Calculations on Ga4YCa3 (P4/mmm, no. 123) with r²SCAN yield a C11 of 69.3 GPa, a C12 of 34.8 GPa, a C13 of 38.5 GPa, a C33 of 64.5 GPa, a C44 of 47.9 GPa and a C66 of 50.2 GPa.

Calculations on AlMg3Sr4 (P4/mmm, no. 123) with r²SCAN yield a Bader partial charge averaged over Sr sites of 1.17 e, a Bader partial charge averaged over Mg sites of -1.04 e and a Bader partial charge averaged over Al sites of -1.56 e.

With r²SCAN, we obtain for Rh5Sc3B2 (P4/mbm, no. 127) (remark: metallic, and in good metals electrons carry most of the heat) a κ_e (Wiedemann–Franz, 300 K) of 44 W m⁻¹ K⁻¹, a B/G of 2.04, a speed of sound (longitudinal) of 6.22 km/s, a shear sound velocity of 3.38 km/s, a mean sound velocity v_m of 3.77 km/s, a θ_Debye of 469 K and a minimum lattice thermal conductivity of 1.3 W m⁻¹ K⁻¹.

With r²SCAN, we obtain for SnZrLi2Se4 (P2/m, no. 10) a computed energy gap of 0.0 eV.

With r²SCAN, we obtain for Y2Ir4ZnGe3 (P-4m2) a DOS(E_F) (with SOC) of 0.55 per eV per atom.

With r²SCAN, we obtain for Ru3Sc3Ce (R3m, no. 160) a perceptual lightness L* of 79, an a* value of 1, a b* coordinate in CIELAB colour space of 1 and a C* (CIELAB color) of 1.

Calculations on CoFe5Ge6 (P2/m, no. 10) with r²SCAN (remark: metallic, and in good metals electrons carry most of the heat) yield a B/G of 1.70, a speed of sound (longitudinal) of 5.47 km/s, a shear sound velocity of 3.14 km/s, a mean sound velocity v_m of 3.49 km/s, a θ_Debye of 426 K and a minimum lattice thermal conductivity of 1.1 W m⁻¹ K⁻¹.

With r²SCAN, we obtain for Rh3Hf5 (P4/mmm, no. 123) a density of electronic states at ε_F of 0.66 per eV per atom.